## monoclinic AgPt2Mn (P2/m), substitutional Au impurity at the Pt site (Au_Pt), on 1 of 16 sublattice sites
PBEsol+DMFT results
largest lasting magnetic moment of any d shell in the paramagnetic regime: 3.931 μB
largest instantaneous d-shell magnetic moment: 4.038 μB

## rhombohedral NiPt3 (R-3m)
PBEsol+DMFT results
largest lasting magnetic moment of any d shell in the paramagnetic regime: 0.478 μB
largest instantaneous d-shell magnetic moment: 1.062 μB
quasi-particle mass in units of the bare band mass: 1.481

## cubic NbBaO3, substitutional Ge impurity at the Nb site (Ge_Nb), 25% Ge-doped
PBEsol+DMFT results
largest lasting magnetic moment of any d shell in the paramagnetic regime: 0.343 μB
largest instantaneous d-shell magnetic moment: 1.500 μB

## NiC2O4 (P21/c)
PBEsol+DMFT results
remark: not the ground state
largest lasting magnetic moment of any d shell in the paramagnetic regime: 1.884 μB
largest instantaneous d-shell magnetic moment: 1.916 μB

## trigonal Pb3Fe2TaO9 (P-3m1), neutral missing Fe atom (v_Fe), 30-atom host supercell
PBEsol+DMFT results
largest lasting magnetic moment of any d shell in the paramagnetic regime: 4.503 μB
largest instantaneous d-shell magnetic moment: 4.555 μB

## tetragonal RhTa6Sb (P-4m2)
PBEsol+DMFT results
largest lasting magnetic moment of any d shell in the paramagnetic regime: 0.043 μB
largest instantaneous d-shell magnetic moment: 1.303 μB
quasi-particle mass in units of the bare band mass: 1.011

## InPd2Y2, (100)-cut slab, ≈8 Å thick, Pd → Ge substitution at the outermost Pd sites
PBEsol+DMFT results
largest lasting magnetic moment of any d shell in the paramagnetic regime: 0.000 μB
largest instantaneous d-shell magnetic moment: 0.785 μB
quasi-particle mass in units of the bare band mass: 1.002

## LuCu2O4 (I41/a), neutral O vacancy, 28-atom cell
PBEsol+DMFT results
largest lasting magnetic moment of any d shell in the paramagnetic regime: 0.543 μB
largest instantaneous d-shell magnetic moment: 0.897 μB

## orthorhombic Ni8PdFeMn2 (Amm2)
PBEsol+DMFT results
largest lasting magnetic moment of any d shell in the paramagnetic regime: 3.637 μB
largest instantaneous d-shell magnetic moment: 3.777 μB

## tetragonal AuCo2S4 (I4_1/amd)
PBEsol+DMFT results
largest lasting magnetic moment of any d shell in the paramagnetic regime: 0.040 μB
largest instantaneous d-shell magnetic moment: 1.320 μB

## orthorhombic NiNa2O2 (Cmc2_1), substitutional Co impurity at the Ni site (Co_Ni), on 1 of 6 sublattice sites
PBEsol+DMFT results
largest lasting magnetic moment of any d shell in the paramagnetic regime: 2.864 μB
largest instantaneous d-shell magnetic moment: 2.909 μB

## hexagonal Co3Rh (P6_3/mmc), neutral C in an interstitial position (C_i), 24-atom host supercell
PBEsol+DMFT results
largest lasting magnetic moment of any d shell in the paramagnetic regime: 0.804 μB
largest instantaneous d-shell magnetic moment: 1.656 μB

## chalcopyrite silver thioaluminate, substitutional Cu impurity at the Al site (Cu_Al), on 1 of 10 sublattice sites
PBEsol+DMFT results
largest lasting magnetic moment of any d shell in the paramagnetic regime: 0.011 μB
largest instantaneous d-shell magnetic moment: 0.228 μB

## CuAl2-type iron hemiboride
PBEsol+DMFT results
largest lasting magnetic moment of any d shell in the paramagnetic regime: 1.066 μB
largest instantaneous d-shell magnetic moment: 2.023 μB

## (11-20)-oriented rhombohedral FeYGe2 surface (R-3m), slab thickness = 4.0 Å
PBEsol+DMFT results
remark: not the ground state
largest lasting magnetic moment of any d shell in the paramagnetic regime: 2.126 μB
largest instantaneous d-shell magnetic moment: 2.458 μB

## hexagonal AlTi3N2 (P6_3/mmc)
PBEsol+DMFT results
largest lasting magnetic moment of any d shell in the paramagnetic regime: 0.122 μB
largest instantaneous d-shell magnetic moment: 1.536 μB

## rhombohedral FeNb8S9 (R3m), near pair
PBEsol+DMFT results
largest lasting magnetic moment of any d shell in the paramagnetic regime: 2.548 μB
largest instantaneous d-shell magnetic moment: 2.736 μB

## rhombohedral TiLi2TeO6 (R3)
PBEsol+DMFT results
largest lasting magnetic moment of any d shell in the paramagnetic regime: 0.000 μB
largest instantaneous d-shell magnetic moment: 1.153 μB

## MoGaO4 (I41md)
PBEsol+DMFT results
largest lasting magnetic moment of any d shell in the paramagnetic regime: 0.869 μB
largest instantaneous d-shell magnetic moment: 1.654 μB

## Co2TiSi, (110)-cut slab, ≈8 Å thick, Co → Fe substitution at the outermost Co sites
PBEsol+DMFT results
largest lasting magnetic moment of any d shell in the paramagnetic regime: 0.309 μB
largest instantaneous d-shell magnetic moment: 1.746 μB
quasi-particle mass in units of the bare band mass: 1.421

## L11 PtCu (R-3m), Cr substituting for Cu, 1 in 16
PBEsol+DMFT results
largest lasting magnetic moment of any d shell in the paramagnetic regime: 4.022 μB
largest instantaneous d-shell magnetic moment: 4.155 μB

## tetragonal Ir8Nb (I4/mmm)
PBEsol+DMFT results
largest lasting magnetic moment of any d shell in the paramagnetic regime: 0.037 μB
largest instantaneous d-shell magnetic moment: 1.689 μB
quasi-particle mass in units of the bare band mass: 1.003

## tetragonal FeVTa2 (P4/mmm)
PBEsol+DMFT results
largest lasting magnetic moment of any d shell in the paramagnetic regime: 0.293 μB
largest instantaneous d-shell magnetic moment: 1.829 μB
quasi-particle mass in units of the bare band mass: 1.345

## Cs2RbTiF6 (I4/m), O substituting for F (6-fold site), 1 in 18
PBEsol+DMFT results
largest lasting magnetic moment of any d shell in the paramagnetic regime: 0.974 μB
largest instantaneous d-shell magnetic moment: 1.222 μB